Simulation summary

| Crystal | Space group | Case | Functional | Remark | Mean distance from the As site to its first shell of neighbours [Å] |
|---|---|---|---|---|---|
| La2C2As4ClF | Pm | - | HSE06 | - | 1.755 |
| InGaAl2BAs5 | Cm | - | HSE06 | - | 2.399 |
| C18H10Cl2As2 | P21/c | - | HSE06+D3 | - | 1.528 |
| CeAs5 | P21/m | - | PBEsol | - | 2.488 |
| Al3B5N5As3 | P3m1 | on the lattice of Al3B5N5P3 | r2SCAN+rVV10 | doubtful: the result may have an error that comes from the set-up or the analysis | 2.430 |
| GaAlBAs3 | Cm | on the lattice of GaAlBP3 | r2SCAN | doubtful: the result may have an error that comes from the set-up or the analysis | 2.153 |